Computed values

At the HSE06 ΔSCF on r²SCAN geometries level, an O atom (neighbours Ga at 1.86 Å (which has 4 O), Ga at 1.86 Å (4 O), In at 2.19 Å (5 O); 3.72 Å from the defect) at an O vacancy (charge 0; the missing O was bonded to 1 In and 2 Ga; nearest metals Ga at 1.6 Å, In at 1.7 Å, Ga at 1.9 Å, Ga at 3.0 Å and Ga at 3.4 Å) in a-InGaO (In:Ga = 1:2) (remark: not checked against measurements; a learned potential made the glass) shows a ΔBE(O 1s) relative to the O mean in the defect-free film of 0.29 eV.